DFT results

4H-SiC with SiO2 films on its polar faces (model 4), C dangling bond (backed by three C, a C on a Si site of the top layer) with added Cl (charge 0; at the interface at the Si face (0001) of 4H-SiC; nearest its centre are Cl at 0.9 Å, C at 0.9 Å and C at 2.0 Å) in a stack by PBEsol on HSE06 geometries (remark: atoms' shifts narrowly missed their lab check; one small model of the interface) → initial-state O 1s binding-energy shift caused by the defect (mean over 2 atoms 3.2 Å from the defect's centre) -0.06 eV, initial-state O 1s binding-energy shift caused by the defect (one atom 3.6 Å from the defect's centre) -0.04 eV, initial-state Si 2p binding-energy shift caused by the defect (mean over 2 atoms 3.7 Å from the defect's centre, the lower in value of 2 sorts there) 0.03 eV, initial-state Si 2p binding-energy shift caused by the defect (one atom 3.7 Å from the defect's centre, the higher in value of 2 sorts there) 0.09 eV, initial-state O 1s binding-energy shift caused by the defect (one atom 3.7 Å from the defect's centre) -0.01 eV, initial-state C 1s binding-energy shift caused by the defect (one atom 3.9 Å from the defect's centre) 0.05 eV